Calculated properties

1. Ti20Ge9Sb3 (space group Pm): DFT-r2SCAN mass density 6.13 g cm⁻³, ΔE vs. competing phases 31 meV per atom, cohesion energy 4.94 eV atom⁻¹, Fermi-level density of states 0.68 per eV per atom
2. Ag3AsSe4 (space group I-42m): DFT-r2SCAN mass density 5.67 g cm⁻³, ΔE vs. competing phases 35 meV per atom, cohesion energy 2.80 eV atom⁻¹
3. FeGaRh2O6 (space group Pc): r²SCAN+U highest magnetic moment on any atom 3.88 μB, μ_0M_s 0.00 T, energetic preference for ferromagnetism over the lowest-lying alternative ordering -88 meV per magnetic atom
4. β-silver orthomolybdate, temperature: 900, bands: hse06, carriers: electrons, doping: 19: phonons at Γ and the response to a field (r²SCAN) static dielectric constant ε_s (AMSET input) 10.0, ħω_po 28 meV